DFT results

HSEsol predicts that Mg2Pt2Ga (space group C2/m) has a N(E) within ~0.4 eV of EF of 0.267 states/eV per atom.